Calculated properties

Q: What does MACE-MPA-0 (machine-learned potential) give for the (010) surface plane of orthorhombic TiNbSi₄ (Amm2, No. 38) (5.3 Å film)?
A: The E_surf is 2.07 J/m^2.

Task: estimate the rev-vdW-DF2 result for a 2D sheet of hexagonal BAs (P6₃/mmc, No. 194) (2 layers).
Answer: cleavage energy 0.35 J/m^2

Q: What does PBE+D3(BJ) give for a 2D sheet of triclinic CuC₂N₂S₂ (P-1, No. 2) (1 layer) (remark: not the ground state)?
A: The formation enthalpy is 0.29 eV/atom.

Q: What does WC give for the (0001) surface of Ge (P63/mmc) (17.4 Å film) (remark: doubtful: it includes the strain energy of another functional's geometry)?
A: The E_surf is 0.46 J/m^2.
Measurements on Ge (Fd-3m) find a surface energy of 1.06 J/m² ({111} implied).

Q: What does PBEsol give for the (10-10) surface plane of alpha-Ta₂C (P-3m1, No. 164) (13.4 Å film)?
A: The E_surf is 3.94 J/m^2.

Q: What does PBE give for the (100) surface of RhNiAs (P4/nmm) (5.3 Å film)?
A: The work function φ is 4.88 eV.

Q: What does LDA give for trigonal SiSn (P3m1, No. 156) (remark: doubtful)?
A: The electronic density of states near the Fermi level (within about 0.4 eV) is 0.118 states/eV per atom.

Task: estimate the LDA result for the (001) surface plane of perovskite NaMgF₃ (Pnma, No. 62) (8.0 Å film).
Answer: calculated direct gap Eg,dir 5.593 eV

Q: What does PET-OMat-S (machine-learned potential) give for tetragonal MnFeNi₂ (I-4m2, No. 119)?
A: The bulk elastic modulus is 52 GPa.

Task: estimate the MACE-MPA-0 (machine-learned potential) result for a Sb dopant on a Te site (Sb(Te)) (site 1 of 3) in orthorhombic Cd₅Hg₂SeTe₆ (Imm2, No. 44) (1 in 12).
Answer: energy of substitution 1.02 eV

Q: What does r2SCAN give for the (100) surface plane of delta-TaNi₃ (6.4 Å film)?
A: The work function φ is 4.83 eV.

Q: What does vdW-DF-C09 give for hexagonal ZrMoN₂ (P-6, No. 174) (remark: doubtful)?
A: The electronic density of states near the Fermi level (within about 0.4 eV) is 0.287 states/eV per atom.

Q: What does r2SCAN+D3(BJ) give for the (001) surface plane of monoclinic GeO₂ (C2/m, No. 12) (12.8 Å film)?
A: The calculated direct gap Eg,dir is 2.347 eV.
In the lab, bulk GeO2 (rutile, P42/mnm) shows a band gap of 4.68 eV.

Q: What does LDA give for a neutral O self-interstitial (Oᵢ) in tetragonal Ba₂HfNbO₆ (P4/mmm, No. 123) (30-atom cell)?
A: The electronic density of states near the Fermi level (within about 0.4 eV) is 0.065 states/eV per atom.

Task: estimate the PBE result for a neutral Si-site vacancy (V(Si)) (site 2 of 4) in orthorhombic GeSi₄ (Imma, No. 74) (30-atom cell).
Answer: calculated energy separation between the highest filled and lowest empty states 0.000 eV

Q: What does r2SCAN give for a neutral Ga self-interstitial (Gaᵢ) in trigonal In₃Ga₂AlAs₆ (P3m1, No. 156) (36-atom cell) (remark: doubtful)?
A: The net spin magnetization integrated over the cell is 0.375 Bohr magnetons and the largest local magnetic moment (spin contribution) is 0.026 Bohr magnetons.

Task: estimate the PBEsol result for the (010) surface plane of orthorhombic Pt₂GeSi (Pmc2₁, No. 26) (6.0 Å film).
Answer: mean nearest-neighbor separation 2.377 Å, slab thickness between the outermost nuclei 4.424 Å and shortest interatomic distance d_min 2.324 Å

Q: What does LDA give for monoclinic Ga₃Al₂AsSb₄ (Cm, No. 8)?
A: The calculated band gap Eg is 0.37 eV.

Q: What does MACE-MPA-0+D3(BJ) (machine-learned potential) give for triclinic Si₃GeN₄O₂ (P1, No. 1)?
A: The bulk elastic modulus is 98 GPa.

Q: What does PBE+D3 give for the (11-20) surface of InGaMgO4 (R3m) (6.6 Å film)?
A: The conduction band minimum below the vacuum level is 4.08 eV.

Q: What does r2SCAN give for orthorhombic Li₃Ag₂F₅ (Immm, No. 71)?
A: The calculated band gap Eg is 1.35 eV.

Q: What does LDA give for the (11-20) surface plane of trigonal GaAlNP (P3m1, No. 156) (8.6 Å film)?
A: The calculated band gap Eg is 1.18 eV.

Task: estimate the PBE result for the (11-20) surface plane of rhombohedral GeTe (12.7 Å film).
Answer: calculated direct gap Eg,dir 0.768 eV

Q: What does r2SCAN give for a neutral Ge-site vacancy (V(Ge)) in monoclinic GeSnO₄ (P2₁/c, No. 14) (36-atom cell, from the pure elements) (remark: doubtful: it includes the strain energy of another functional's geometry)?
A: The formation enthalpy is 12.30 eV.